Simulation summary

ordered Ga0.5Al0.5 (10-10) surface in R-3m, rhombohedral, 6.7 Å thick film
functional: RPBE
theoretical bandgap energy: 0.00 eV